Q: What does BEEF-vdW give for Mn2Fe2PdNi5 [Pmmm] (remark: doubtful: the cell and its end members may not have kept one structure)?
A: The formation energy referenced to the Pmmm phases of Fe4PdNi5 and Mn4PdNi5 is 16.67 meV atom⁻¹.